Task: estimate the DFT (r2SCAN) result for C incorporated on the O site (CO) in amorphous Hf18.18La18.18O63.64 (site-to-site average) (remark: the same calculation in HSE06 failed its lab check; a learned potential made the glass).
Answer: E(+/2−) - E_VBM 2.64 eV

Q: What does r2SCAN+rVV10 give for amorphous Te58Ge24As10Se8 (remark: a learned potential made the glass; this method failed its lab check; its conductivities tend to be low)?
A: The Allen-Feldman thermal conductivity at 100 K is 0.117 W/(m K), the Allen-Feldman thermal conductivity at 150 K is 0.121 W/(m K), the Allen-Feldman thermal conductivity at 200 K is 0.123 W/(m K), the Allen-Feldman thermal conductivity at 250 K is 0.124 W/(m K), the Allen-Feldman thermal conductivity at 400 K is 0.125 W/(m K) and the Allen-Feldman thermal conductivity at 500 K is 0.125 W/(m K).

Task: estimate the r2SCAN+rVV10 result for amorphous In2O3–GeO2–ZnO (51.5 mol% In2O3, 28.8 mol% GeO2, 19.7 mol% ZnO) (remark: a learned potential made the glass).
Answer: harmonic c_V at 100 K 0.179 J g⁻¹ K⁻¹, harmonic c_V at 150 K 0.257 J g⁻¹ K⁻¹, harmonic c_V at 200 K 0.316 J g⁻¹ K⁻¹, harmonic c_V at 250 K 0.360 J g⁻¹ K⁻¹, harmonic c_V at room temperature 0.392 J g⁻¹ K⁻¹ and harmonic c_V at 400 K 0.433 J g⁻¹ K⁻¹

Q: What does r2SCAN+rVV10 give for amorphous Si0.78La0.22O1.47N0.28 (remark: a learned potential made the glass; this method failed its lab check; its conductivities tend to be low)?
A: The Allen-Feldman thermal conductivity at 100 K is 0.358 W/(m K), the Allen-Feldman thermal conductivity at 150 K is 0.499 W/(m K), the Allen-Feldman thermal conductivity at 200 K is 0.600 W/(m K), the Allen-Feldman thermal conductivity at 250 K is 0.675 W/(m K), the Allen-Feldman thermal conductivity at 400 K is 0.811 W/(m K) and the Allen-Feldman thermal conductivity at 500 K is 0.860 W/(m K).

Task: estimate the r2SCAN+rVV10 result for amorphous Si50La25Zr25 oxide (remark: a learned potential made the glass).
Answer: harmonic c_V at 100 K 0.200 J g⁻¹ K⁻¹, harmonic c_V at 150 K 0.299 J g⁻¹ K⁻¹, harmonic c_V at 200 K 0.377 J g⁻¹ K⁻¹, harmonic c_V at 250 K 0.438 J g⁻¹ K⁻¹, harmonic c_V at room temperature 0.486 J g⁻¹ K⁻¹ and harmonic c_V at 400 K 0.554 J g⁻¹ K⁻¹

Task: estimate the r2SCAN+rVV10 result for amorphous Ga2O3-doped In2O3 (21 mol% Ga2O3) (remark: a learned potential made the glass).
Answer: harmonic c_V at 100 K 0.170 J g⁻¹ K⁻¹, harmonic c_V at 150 K 0.247 J g⁻¹ K⁻¹, harmonic c_V at 200 K 0.306 J g⁻¹ K⁻¹, harmonic c_V at 250 K 0.349 J g⁻¹ K⁻¹, harmonic c_V at room temperature 0.379 J g⁻¹ K⁻¹ and harmonic c_V at 400 K 0.417 J g⁻¹ K⁻¹

Task: estimate the r2SCAN+rVV10 result for amorphous Al0.59Hf0.26Si0.15ON0.47 (remark: a learned potential made the glass; this method failed its lab check; its conductivities tend to be low).
Answer: Allen–Feldman thermal conductivity κ_AF at room temperature 0.945 W/(m K) and thermal diffusivity (300 K) 0.401 mm²/s

Q: What does r2SCAN+rVV10 give for amorphous Al2O3–SiO2 (38.9 mol% Al2O3, 61.1 mol% SiO2) (remark: a learned potential made the glass; this method failed its lab check; its conductivities tend to be low)?
A: The Allen–Feldman thermal conductivity κ_AF at room temperature is 1.09 W/(m K) and the thermal diffusivity (300 K) is 0.526 mm²/s.

Task: estimate the DFT (r2SCAN) result for amorphous Al2O3–SiO2–Ta2O5–Y2O3 (24.2 mol% Al2O3, 48.5 mol% SiO2, 16.7 mol% Ta2O5, 10.6 mol% Y2O3) (remark: a learned potential made the glass).
Answer: ΔE_f -3.096 eV per atom

Task: estimate the DFT (r2SCAN) result for amorphous Mo60Si40 (remark: a learned potential made the glass; this method failed its lab check).
Answer: thermal conductivity at 600 K 9.40 W/(m K)

Task: estimate the r2SCAN+rVV10 result for amorphous Ge38Te32Ga30 (remark: a learned potential made the glass).
Answer: density ρ 5.40 g cm⁻³

Task: estimate the r2SCAN+rVV10 result for amorphous Se44Ge27As23S6 (remark: a learned potential made the glass).
Answer: mean Born effective charge of arsenic 0.41 e, mean Born effective charge of germanium 2.21 e, mean Born effective charge of sulfur -1.71 e and mean Born effective charge of selenium -1.37 e